We ran r2SCAN meta-GGA on an O atom (bonded to 2 In and 2 Zn; 2.72 Å from the defect) at an O vacancy holding one H (charge +1; as H on metal; the missing O was bonded to 1 In and 2 Zn; nearest metals Zn at 1.8 Å, In at 2.2 Å, Zn at 2.3 Å, In at 2.8 Å and Ga at 3.1 Å) in a-InGaZnO₄ model prepared by cooling at 270 K/ps (remark: such values missed their lab check; a learned potential made the glass; includes a lasting rearrangement of the glass; the sign means little, as η is near 1) and found that its quadrupole coupling C_Q of ¹⁷O is -2.27 MHz and its field-gradient asymmetry η is 0.93.